Computed values

triclinic MgSc$_8$SiS$_{10}$ (space group No. 2); DFT-LDA; net magnetization 0.00 μ_B/atom
monoclinic CsTi$_9$N$_{12}$ (space group No. 12); r2SCAN+rVV10; net magnetization 0.00 μ_B/atom
monoclinic Mn$_3$O$_2$(TeO$_3$)$_2$ (space group No. 5); r2SCAN+rVV10 (remark: the magnetic order is undecided); net magnetization 0.23 μ_B/atom
rhombohedral AuGaO$_2$ (space group No. 166); r²SCAN; net magnetization 0.00 μ_B/atom